1. LaPd2Al2 in P4/nmm, (201) surface: r2SCAN electron work function 3.57 eV
2. Sr6CdSnB6O18 in R-3: r2SCAN density 4.62 g/cm3, E_compound − E_competing phases -3 meV per atom, atomization energy per atom 6.06 eV/atom